Calculated properties

We ran r²SCAN on interstitial Li in Ir2Ge5 (space group C2/c) and found that its binding energy of an extra lithium atom to the host lattice is 0.17 eV, its intercalation voltage for one added Li atom is 0.17 V, its ΔV$_{rel}$(Li_i) is 13.2 Å^3 and its total magnetic moment of the cell with one extra Li atom relative to the pristine cell is 0.00 μ_B. When a Li interstitial defect (Li$_\text{i}$) in HgZn$_2$O$_3$ (space group Fdd2) is calculated with r²SCAN, the binding energy of an extra lithium atom to the host lattice is 2.21 eV, the intercalation voltage for one added Li atom is 2.21 V, the ΔV$_{rel}$(Li_i) is 6.4 Å^3 and the total magnetic moment of the cell with one extra Li atom relative to the pristine cell is 0.00 μ_B. When a Li interstitial defect (Li$_\text{i}$) in PdAs$_2$O$_6$ (space group P$\bar{3}$1m) is calculated with r²SCAN, the binding energy of an extra lithium atom to the host lattice is 1.77 eV, the intercalation voltage for one added Li atom is 1.77 V, the ΔV$_{rel}$(Li_i) is 11.3 Å^3 and the total magnetic moment of the cell with one extra Li atom relative to the pristine cell is 0.83 μ_B.